Calculated properties

YAlO3 (Pnma), Ta substituting for Y, 1 in 8 | r2SCAN meta-GGA | cell spin magnetic moment 2 μB | maximum local spin moment 1.115 μB
Al6NiRu5 (P4/mmm, #123), Fe incorporated on the Ru sublattice (site 3 of 3), on 1 of 20 sublattice sites | r2SCAN meta-GGA (remark: doubtful) | cell spin magnetic moment 2.853 μB
titanite-type CaGe2O5 (C2/c), Bi substituting for Ge (4-fold site), 1 in 8 | r2SCAN meta-GGA | cell spin magnetic moment 1 μB | maximum local spin moment 0.208 μB
Zn3HgS4 (Pm, #6), As incorporated on the S sublattice (site 5 of 8), on 1 of 16 sublattice sites | PBEsol+D3(BJ) (remark: doubtful) | cell spin magnetic moment 0.332 μB | maximum local spin moment 0.125 μB
V2TiHfSe8, neutral vacancy on the Se sublattice (next to 2 Hf and 1 V) in a sheet, 36-atom simulation cell | BEEF-vdW (remark: doubtful) | cell spin magnetic moment 7.591 μB
NiPdF6 (R-3, #148), Co incorporated on the Ni sublattice, on 1 of 4 sublattice sites | DFT (PBEsol) | cell spin magnetic moment 9 μB | maximum local spin moment 2.609 μB
RhSrNaF6 (P312, #149), La incorporated on the Sr sublattice, 16.7% La substitution | r²SCAN+rVV10 | cell spin magnetic moment 1 μB | maximum local spin moment 0.130 μB
MnCO3 (P2/c, #13), neutral vacancy on the C sublattice, 40-atom simulation cell | TASK (remark: not the ground state) | cell spin magnetic moment 36 μB | maximum local spin moment 4.671 μB